Simulation summary

vdW-DF-cx run on rhombohedral BaZn2Al(11-20) surface [No. 160], thickness t = 4.3 Å (remark: doubtful) finished: DOS within ~0.2 eV of EF = 0.968 states/eV per atom
DFT (r2SCAN) run on rhombohedral Cd4HgS2Se3(11-20) surface [No. 160], thickness t = 6.4 Å finished: VBM depth below vacuum = 5.8 eV
hybrid DFT (HSE06) run on monoclinic Ag6Zn6Sn [No. 12], neutral vacancy on the zinc sublattice (V_Zn) (site 2 of 3), simulation box of 26 atoms finished: DOS within ~0.4 eV of EF = 0.254 states/eV per atom
hybrid DFT (HSE06) run on tetragonal NpIr2Si2 [No. 129] (remark: not the ground state) finished: DOS within ~0.4 eV of EF = 0.498 states/eV per atom, spin polarisation near the Fermi level = 20.88 %, max. atomic spin moment ms = 3.629 Bohr magnetons
DFT (r2SCAN) run on Hf3TiSe8, neutral vacancy on the selenium sublattice (V_Se) (site 4 of 4) in a sheet, relative to the pure elements, supercell of 36 atoms finished: formation enthalpy = 3.1 eV
DFT (PBEsol) run on tetragonal CaRh2GaGe [No. 107], neutral rhodium antisite on the germanium site (Rh_Ge), simulation box of 25 atoms finished: DOS within ~0.4 eV of EF = 0.474 states/eV per atom
HSEsol run on monoclinic Ge2SbTe4(1 1 0) surface [No. 12], thickness t = 11.6 Å (remark: doubtful: it includes the strain energy of another functional's geometry) finished: γ_surf = 0.2 J/m2
DD-RSH-CAM run on orthorhombic perovskite ScAlO3 finished: calculated largest energy gap near the Fermi level = 8.503 eV, calculated E_LUMO − E_HOMO = 8.503 eV